Calculated properties

[rev-vdW-DF2] cyclo[C(CHCHO)CHCHCHCH]* on Rh(100): shortest interfacial O–Rh bond, adsorbate O to surface Rh = 2.02 angstrom, shortest interfacial C–Rh bond, adsorbate C to surface Rh = 2.12 angstrom, internal O-C bond length of the adsorbate = 1.33 angstrom, maximum C-C bond length within the adsorbate = 1.48 angstrom